formula & case & theory & remark & overall reaction energy per atom removed [eV] \\
\hline
(001) surface of SnF$_4$ & reaction Sn* + 4 F* + 2 CF3COOH(g) → Sn vacancy + SnF2(CF3COO)2(g) + 2 HF(g) at a top Sn atom (originally bonded to 6 F), 1.65 nm² surface cell & ωB97M-V//r²SCAN+rVV10 & r2SCAN+rVV10 missed its lab check on which materials etch & 4.05 \\